| Compound | Symmetry | Case | Method | Remark | Work function [eV] |
|---|---|---|---|---|---|
| (1 1 0) Mg2PtSn surface | P4/mmm | film 4.4 angstroms in thickness | r2SCAN | doubtful | 3.95 |